Simulation summary

monoclinic intermetallic La2NiAu2 in #12
functional: r2SCAN
average QTAIM charge of La: 1.50 e
average QTAIM charge of Ni: -0.54 e
average QTAIM charge of Au: -1.24 e